Calculated properties

Task: estimate the r²SCAN0 result for Sr26InO27 in No. 225.
Answer: ΔEf -2.87 eV atom⁻¹

Q: What does r2SCAN give for Hf2Ga3 in No. 43?
A: The ΔEf is -0.56 eV atom⁻¹.

Q: What does r²SCAN+rVV10 give for Hg3S2F2 in No. 199?
A: The ΔEf is -0.92 eV atom⁻¹.

Task: estimate the r²SCAN+rVV10 result for C6H6ON2S2 in No. 14.
Answer: ΔEf -0.15 eV atom⁻¹

Q: What does r2SCAN give for InNbO3 in No. 12?
A: The ΔEf is -2.28 eV atom⁻¹.

Q: What does r2SCAN give for Ag2CdGeTe2Se2 in No. 5?
A: The ΔEf is -0.28 eV atom⁻¹.

Task: estimate the r²SCAN+rVV10 result for CuIn2AsTe2 in Imm2.
Answer: ΔEf -0.28 eV atom⁻¹

Q: What does r²SCAN+rVV10 give for ZrNbC2 in No. 166?
A: The ΔEf is -0.88 eV atom⁻¹.

Q: What does r2SCAN give for Dy3GaO6 in No. 36?
A: The ΔEf is -3.47 eV atom⁻¹.

Task: estimate the r²SCAN+rVV10 result for thallous fluoride (TlF) in No. 57.
Answer: ΔEf -1.89 eV atom⁻¹
In the lab, TlF (Pbcm) shows a formation enthalpy of -325 kJ/mol (298 K).

Task: estimate the r2SCAN result for TaMoBe4 in P-3m1.
Answer: ΔEf -0.28 eV atom⁻¹

Q: What does r2SCAN give for Zn2SeS in P-4m2?
A: The ΔEf is -0.91 eV atom⁻¹.

Q: What does r²SCAN+U+rVV10 give for inverse spinel NFO in No. 74?
A: The ΔEf is -1.60 eV atom⁻¹.
Measurements on NiFe2O4 (trevorite, Fd-3m) find a formation enthalpy of -1070.5 kJ/mol (298 K).

Task: estimate the r2SCAN result for HgZn2O3 in No. 43.
Answer: ΔEf -1.14 eV atom⁻¹

Q: What does r2SCAN give for ScZr12In3 in P4/mmm?
A: The ΔEf is -0.20 eV atom⁻¹.

Task: estimate the r²SCAN+rVV10 result for YCu4Zn2 in No. 139.
Answer: ΔEf -0.23 eV atom⁻¹